Simulation summary

Ca2Pd2Zn (Immm)
functional: DFT-PBEsol
density of states within about 0.2 eV of the Fermi level: 0.410 states/eV per atom
shear modulus (Hill average): 29.97 GPa
Young's modulus (Hill average): 78.79 GPa
Poisson's ratio (Hill average): 0.314
longitudinal speed of sound in a polycrystal: 4.387 km/s
transverse speed of sound in a polycrystal: 2.283 km/s

IrO2 (P42/mnm)
functional: DFT-PBEsol
density of states within about 0.2 eV of the Fermi level: 0.468 states/eV per atom
shear modulus (Hill average): 104.8 GPa
Young's modulus (Hill average): 281.5 GPa
elastic constant C11: 334.4 GPa
elastic constant C12: 280.6 GPa
elastic constant C13: 217.2 GPa

tetragonal Sn$_3$Te (#123)
functional: HSEsol
remark: doubtful
density of states within about 0.2 eV of the Fermi level: 0.376 states/eV per atom
mean Fermi velocity: 9.764 10⁵ m/s

monoclinic Cs$_2$SiS$_3$ (#12), +2% uniaxial strain parallel to [100]
functional: EV93
calculated band gap: 3.37 eV

HgSbAs (C2/m)
functional: rev-vdW-DF2
shortest distance from Hg to another atom: 2.958 Å

hexagonal ordered Ta$_{0.5}$Nb$_{0.5}$C (#187), under an applied pressure of 5 GPa
functional: DFT (r2SCAN)
density of states within about 0.2 eV of the Fermi level: 0.347 states/eV per atom
mean Fermi velocity: 4.805 10⁵ m/s

Pt2AgIn4 (R-3m)
functional: DFT (LDA)
volume: 21.1 Å³/atom

orthorhombic CsNaMgCdBi$_2$ (#25)
functional: MACE-MPA-0 (machine-learned potential)
formation energy: -0.36 eV/atom

h-tungstia (#191), strained +1.12% in shear between [1$\bar{1}$00] and [0001]
functional: AM05
mean electron effective mass: 0.23 m_e
lab value: unstrained WO3 (P21/c): electron mass 0.9 m_e (298 K, approximate value)

orthorhombic CdMg$_4$SeTe$_4$ (#44)
functional: DFT-PBEsol
mean electron effective mass: 0.16 m_e

orthorhombic Ti$_3$NbCN$_2$ (#44)
functional: DFT (r2SCAN)
formation energy: -1.35 eV/atom

Cs2Mg2KTlTe4 (Cm), +3% shear strain between [100] and [010]
functional: hybrid DFT (HSE06)
calculated smallest direct gap: 2.542 eV
hole mass (harmonic mean over directions): 0.740 m_e
energy relative to the unstrained cell: 1.388 meV/atom
shear stress: 0.346 GPa

monoclinic Sc$_5$TiRu$_8$In$_2$ (#10)
functional: optB86b-vdW
density of states within about 0.4 eV of the Fermi level: 0.838 states/eV per atom

monoclinic B$_6$P$_5$As (#8)
functional: mBJ
calculated band gap: 1.89 eV

PbInAsSe (R3m)
functional: DFT-PBEsol
formation energy: -0.15 eV/atom

cubic Ca$_2$AlNbO$_6$ (#225)
functional: DFT (r2SCAN)
shear modulus (Hill average): 113.7 GPa
Young's modulus (Hill average): 284.7 GPa
elastic constant C11: 348.5 GPa
elastic constant C12: 113.4 GPa
elastic constant C44: 111.1 GPa

trigonal TaTi$_2$SiC$_4$ (#156)
functional: PBEsol+DMFT
largest lasting moment of a d shell in the paramagnet: 0.066 μB
largest instantaneous moment of a d shell: 1.474 μB
mass enhancement of the quasiparticles: 1.037

hexagonal Ca$_3$PdGa$_3$Ge$_2$ (#189), +3% (0001) biaxial strain
functional: hybrid DFT (HSE06)
density of states within about 0.2 eV of the Fermi level: 0.229 states/eV per atom

ScHfIrCo (F-43m)
functional: MACE-MPA-0 (machine-learned potential)
shear modulus (Hill average): 58.86 GPa
Young's modulus (Hill average): 157.2 GPa
elastic constant C11: 226.5 GPa
elastic constant C12: 126.1 GPa
elastic constant C44: 65.45 GPa
Poisson's ratio (Hill average): 0.336

trigonal CsKSn$_2$As$_2$ (#156)
functional: WC
calculated band gap: 0.33 eV

tetragonal Ba$_3$ZnAs$_2$O (#123), under an applied pressure of 0.5 GPa
functional: DFT-PBEsol
onset of strong absorption (10 per μm): 1.637 eV
reflectance at 589 nm: 26.66 %
refractive index at 589 nm: 2.965
extinction coefficient at 589 nm: 0.670
refractive index at 193 nm: 1.296
extinction coefficient at 193 nm: 1.650

Pd5Cu4 (I4/mmm)
functional: EAM (force field)
shear modulus (Hill average): 42.09 GPa
Young's modulus (Hill average): 116.0 GPa
elastic constant C11: 233.0 GPa
elastic constant C12: 99.44 GPa
elastic constant C13: 144.3 GPa
elastic constant C33: 181.3 GPa

trigonal Hf$_6$ScGaN (#156)
functional: HISS
calculated band gap: 0.00 eV

rhombohedral CrHfF$_6$ (#148)
functional: DFT-PBEsol
formation energy: -3.23 eV/atom